Calculated properties

Compound & Symmetry & Functional & Result \\
\hline
Al$_{2}$Ba$_{3}$Pt$_{7}$ & R$\bar{3}$m & r²SCAN & unscreened free-carrier plasma energy ħω_p 3.30 eV; smallest principal value of unscreened ħω_p 2.86 eV; energy of the lowest plasmon mode 16.80 eV; plasmonic quality factor −ε$_{1}$/ε$_{2}$ at 633 nm 0.15; opaque-surface solar absorptance α$_{sol}$ 42 %; visible light transmittance of a 10 nm film 27 % \\
N$_{2}$SbTi$_{4}$Zn & P$\bar{6}$m2 & r²SCAN & unscreened free-carrier plasma energy ħω_p 3.38 eV; smallest principal value of unscreened ħω_p 1.90 eV; energy of the lowest plasmon mode 16.10 eV; plasmonic quality factor −ε$_{1}$/ε$_{2}$ at 633 nm 0.07; opaque-surface solar absorptance α$_{sol}$ 40 %; visible light transmittance of a 10 nm film 21 % \\
HgIn8 & I4/mmm & r²SCAN & unscreened free-carrier plasma energy ħω_p 9.60 eV; smallest principal value of unscreened ħω_p 9.49 eV; energy of the lowest plasmon mode 10.81 eV; plasmonic quality factor −ε$_{1}$/ε$_{2}$ at 633 nm 2.3; opaque-surface solar absorptance α$_{sol}$ 11 %; visible light transmittance of a 10 nm film 15 % \\
CaYGa3 & Cmcm & r²SCAN & unscreened free-carrier plasma energy ħω_p 2.66 eV; smallest principal value of unscreened ħω_p 1.88 eV; energy of the lowest plasmon mode 13.43 eV; opaque-surface solar absorptance α$_{sol}$ 51 %; visible light transmittance of a 10 nm film 32 %; spectral width of the hyperbolic regime 0.00 eV \\
AgAu$_{3}$Pd$_{3}$ & P6$_{3}$/m & r²SCAN & unscreened free-carrier plasma energy ħω_p 4.74 eV; smallest principal value of unscreened ħω_p 4.54 eV; energy of the lowest plasmon mode 22.59 eV; plasmonic quality factor −ε$_{1}$/ε$_{2}$ at 633 nm 0.34; opaque-surface solar absorptance α$_{sol}$ 37 %; visible light transmittance of a 10 nm film 26 % \\
Ca4ZnAl3 & Pmm2 & r²SCAN & unscreened free-carrier plasma energy ħω_p 3.69 eV; smallest principal value of unscreened ħω_p 1.65 eV; energy of the lowest plasmon mode 11.52 eV; plasmonic quality factor −ε$_{1}$/ε$_{2}$ at 633 nm 0.68; opaque-surface solar absorptance α$_{sol}$ 36 %; visible light transmittance of a 10 nm film 36 % \\
As$_{2}$Au$_{2}$Ba & C2/m & r²SCAN & unscreened free-carrier plasma energy ħω_p 3.24 eV; smallest principal value of unscreened ħω_p 2.60 eV; energy of the lowest plasmon mode 11.13 eV; opaque-surface solar absorptance α$_{sol}$ 53 %; visible light transmittance of a 10 nm film 37 %; spectral width of the hyperbolic regime 0.00 eV \\
CuPtZr$_{4}$ & Cmmm & r²SCAN & unscreened free-carrier plasma energy ħω_p 3.53 eV; smallest principal value of unscreened ħω_p 3.37 eV; energy of the lowest plasmon mode 14.98 eV; plasmonic quality factor −ε$_{1}$/ε$_{2}$ at 633 nm 0.18; opaque-surface solar absorptance α$_{sol}$ 38 %; visible light transmittance of a 10 nm film 18 % \\
PdSc$_{3}$Te$_{2}$Zr$_{3}$ & P$\bar{6}$2m & r²SCAN & unscreened free-carrier plasma energy ħω_p 2.94 eV; smallest principal value of unscreened ħω_p 1.15 eV; energy of the lowest plasmon mode 15.81 eV; plasmonic quality factor −ε$_{1}$/ε$_{2}$ at 633 nm 0.01; opaque-surface solar absorptance α$_{sol}$ 44 %; visible light transmittance of a 10 nm film 22 % \\
PdY$_{5}$Zn$_{4}$ & P4/mmm & r²SCAN & unscreened free-carrier plasma energy ħω_p 3.75 eV; smallest principal value of unscreened ħω_p 2.98 eV; energy of the lowest plasmon mode 12.28 eV; plasmonic quality factor −ε$_{1}$/ε$_{2}$ at 633 nm 0.04; opaque-surface solar absorptance α$_{sol}$ 46 %; visible light transmittance of a 10 nm film 32 % \\
S$_{8}$SbZr$_{3}$ & R$\bar{3}$m & r2SCAN+rVV10 & unscreened free-carrier plasma energy ħω_p 1.95 eV; smallest principal value of unscreened ħω_p 0.36 eV; energy of the lowest plasmon mode 0.70 eV; threshold photon energy ħω_ib for interband absorption 1.07 eV; above-plasmon transparency window width 0.37 eV; opaque-surface solar absorptance α$_{sol}$ 71 % \\
Ag$_{2}$Cl$_{9}$Cs$_{3}$Hg & P$\bar{3}$m1 & r2SCAN+rVV10 & unscreened free-carrier plasma energy ħω_p 2.16 eV; smallest principal value of unscreened ħω_p 2.10 eV; energy of the lowest plasmon mode 1.73 eV; above-plasmon transparency window width 1.55 eV; opaque-surface solar absorptance α$_{sol}$ 68 %; visible light transmittance of a 10 nm film 93 % \\
BiCu$_{4}$P$_{2}$Sr & P4/mmm & r²SCAN & unscreened free-carrier plasma energy ħω_p 4.46 eV; smallest principal value of unscreened ħω_p 3.86 eV; energy of the lowest plasmon mode 14.80 eV; opaque-surface solar absorptance α$_{sol}$ 48 %; visible light transmittance of a 10 nm film 45 %; spectral width of the hyperbolic regime 0.00 eV \\
Fe$_{4}$PdRh & F$\bar{4}$3m & r²SCAN & unscreened free-carrier plasma energy ħω_p 4.91 eV; energy of the lowest plasmon mode 9.05 eV; opaque-surface solar absorptance α$_{sol}$ 40 %; visible light transmittance of a 10 nm film 18 %; absorptive part ε$_{2}$ of the interband dielectric function averaged from 800 to 2500 nm 30 \\
CaPdAl9 & P63/mmc & r²SCAN & unscreened free-carrier plasma energy ħω_p 4.60 eV; smallest principal value of unscreened ħω_p 4.50 eV; energy of the lowest plasmon mode 14.94 eV; plasmonic quality factor −ε$_{1}$/ε$_{2}$ at 633 nm 0.43; opaque-surface solar absorptance α$_{sol}$ 29 %; visible light transmittance of a 10 nm film 12 % \\
Co$_{8}$Ir & I4/mmm & r²SCAN & unscreened free-carrier plasma energy ħω_p 6.49 eV; smallest principal value of unscreened ħω_p 6.41 eV; plasmonic quality factor −ε$_{1}$/ε$_{2}$ at 633 nm 0.34; opaque-surface solar absorptance α$_{sol}$ 31 %; visible light transmittance of a 10 nm film 19 %; absorptive part ε$_{2}$ of the interband dielectric function averaged from 800 to 2500 nm 39 \\